Calculated properties

Calculations on SnZrSSe3 (Pm) with PBE+D3(BJ) yield a volume of 25 Å³/atom. Calculations on GaBP2 (P-4m2) with PBE yield a volume of 16 Å³/atom.